Computed values

## LuNb/a-Al2O3
r2SCAN results
remark: a learned potential made the glass
work function Φ of the detached electrode: 2.971 eV
unrelaxed W_sep: 3.786 J m⁻²

## LaSi/ZnO(000-1)
r2SCAN results
interfacial energy σ: -4.85 J m⁻²

## Sb2Te3(0001) [R-3m]/ZrO2(100) [Pca21] interface
r2SCAN+rVV10 results
work of separation W_sep: 0.34 J m⁻²
minimum atom–atom distance between film and substrate: 3.20 Å
interface dipole Δ: -0.40 eV

## Bi4Si3O12(110) [I-43d]/Y2O3(110) [Ia-3] interface
r2SCAN+rVV10 results
work of separation W_sep: 1.53 J m⁻²
minimum atom–atom distance between film and substrate: 2.13 Å
interface dipole Δ: 1.12 eV